DFT results

Formula & Case & Theory & Remark & EB(Si 2p3/2) (adsorbate-free surface E_vac = 0, calibrated to one experimental line) [eV] & XPS chemical shift of Si 2p3/2 from the substrate component [eV] \\
\hline
amorphous SiO2 with 4.1 OH per nm² & surface Si atom (bonded to 3 O, and to O of the adsorbate; 3.4 Å below the adsorbate-free surface's top heavy atom) beside adsorbed atomic O, coverage 0.69 per nm² & PBEsol ΔSCF on r2SCAN+rVV10 geometries & its lab check passed, but had no case like this; one small patch, and a learned potential made the glass; the surface is metastable, as it has a lower form; a bond of the surface opens & 108.71 & 0.12 \\